Simulation summary

[LDA] tetragonal Zr₄ZnGa (space group P4/mcc), point defect Zn_Zr⁰, 24-atom cell (remark: doubtful: the average over energy may be far from the value at the Fermi level itself, and can even change the other way): density of states within about 0.4 eV of the Fermi level = 1.086 states/eV per atom
[SOGGA] hexagonal CoNiCu₂ (space group P6̄m2): density of states within about 0.4 eV of the Fermi level = 1.022 states/eV per atom, spin polarisation near the Fermi level = -48.72 %, largest spin moment on one atom = 1.564 μB
[r2SCAN] Cr3Si-type Ti₃Pt, point defect Be_Pt, 1 in 8: substitution energy = 2.81 eV
[AM05] BaSrCd4 (space group F-43m): density of states within about 0.4 eV of the Fermi level = 0.698 states/eV per atom
[r2SCAN+D3(BJ)-ATM] Rb3PtH5 (space group P4/mbm), neutral Rb vacancy (8-fold site), 36-atom cell, from the pure elements (remark: doubtful: it includes the strain energy of another functional's geometry): defect formation energy = 3.61 eV
[SOGGA] cobalt(II) selenide, point defect As_Se in a sheet, 1 in 18: work function = 4.35 eV
[HSE06] InGa2Sn (space group P4/nmm), (100) surface, 9.8 Å film: work function = 3.87 eV
[PBEsol] tetragonal BaAuNiSn₂ (space group P4/nmm): lowest optical phonon at the zone centre (negative if imaginary) = 26.66 cm⁻¹